Computed values

DFT-PBEsol run on CaAg2GeO4 (space group I222, #23) finished: calculated band gap = 0.00 eV